With rev-vdW-DF2//r²SCAN+rVV10, we obtain for the reaction SiH2Cl2(g) → SiHCl2* + H* (dissociative adsorption) at neighbouring atoms of two dimers in one row (bare Si and bare Si) on bare Si(001)-2×1 surface (surface supercell of 2.36 nm²) (remark: not checked against measurements) a reactant adsorption energy (negative if bound) of -0.39 eV.